Calculated properties

compound & symmetry & case & functional & remark & surface energy [J/m2] \\
\hline
Al2Ga2InSb5 & Cm & (010) facet, 8.8 Å slab & DFT-r2SCAN & - & 0.5 \\
CuIn2Pd8 & C2/m & (100) facet, 6.7 Å slab & r2SCAN+SOC & doubtful: it includes the strain energy of another functional's geometry & 1.5 \\
tantalum(III) nitride (TaN) & P-62m & (10-10) facet, 12.0 Å slab & DFT-r2SCAN & - & 2.9 \\
Rh2W & I4_1/amd & (001) facet, 11.5 Å slab & PET-MAD-S 1.6 (machine-learned potential) & - & 3.6 \\
F8NiY2 & C2/m & (001) facet, 8.6 Å slab & PBEsol+U & doubtful: it includes the strain energy of another functional's geometry & 0.7 \\
InAl4P4As & R3m & (11-20) surface, 4.0 Å film & LAK & doubtful: it includes the strain energy of another functional's geometry & 0.7 \\
BrI2La & P2_1/m & (010) facet, 11.4 Å slab & DFT-r2SCAN & - & 0.3 \\
Cs2PdS2 & Immm & (010) facet, 18.4 Å slab & DFT (LDA) & - & 0.6 \\
CoRhSnTi & F-43m & (110) facet, 8.7 Å slab & DFT (LDA) & not the ground state; doubtful: it includes the strain energy of another functional's geometry & 1.7 \\
monoclinic O6SbScSr2 & - & (010) facet, 8.5 Å slab & PET-OMAD-S (machine-learned potential) & - & 1.3 \\
Pt8Sn & I4/mmm & (100) facet, 8.4 Å slab & optB88-vdW & doubtful: it includes the strain energy of another functional's geometry & 2.0 \\
Co3Ru & P-3m1 & (10-10) facet, 4.4 Å slab & SevenNet-0 (machine-learned potential) & - & 2.1 \\
SrSc2In3 & P4/mmm & (101) surface, 10.4 Å film & DFT-HSE06 & doubtful: it includes the strain energy of another functional's geometry & 0.9 \\
SrCa2Ga2 & I4/mmm & (100) surface, 14.5 Å film & DFT-PBEsol & - & 0.6 \\
HgS2Zn & Pmc2_1 & (010) facet, 6.9 Å slab & DFT-r2SCAN & - & 0.2 \\
Au2CuGaSc4 & R-3m & (11-20) facet, 4.7 Å slab & HSE12s & doubtful: it includes the strain energy of another functional's geometry & 1.3 \\
Ti2WCo3Ge3 & Amm2 & (010) surface, 10.5 Å film & DFT-HSE06 & doubtful: it includes the strain energy of another functional's geometry & 1.9 \\
TiNi2Al & Fm-3m & (110) surface, 4.1 Å film & DFT-r2SCAN & - & 2.0 \\
Ti4GaAlN2 & P-6m2 & (11-20) surface, 7.4 Å film & DFT-HSE06 & doubtful: it includes the strain energy of another functional's geometry & 2.3 \\
Ge2NiPd2V & P2_1/m & (100) facet, 6.2 Å slab & DFT-r2SCAN & - & 1.0 \\
AsMoNi & P-62m & (10-10) facet, 5.2 Å slab & DFT-PBEsol & - & 2.1 \\
Mo6V & R-3m & (10-11) facet, 7.5 Å slab & r2SCAN+rVV10 & - & 3.7 \\
AgO6V2 & P-1 & (100) facet, 10.4 Å slab & DFT-PBEsol & - & 0.4 \\
Al8GeIr2 & C2/m & (010) facet, 7.1 Å slab & DFT-HSE06 & doubtful: it includes the strain energy of another functional's geometry & 1.4 \\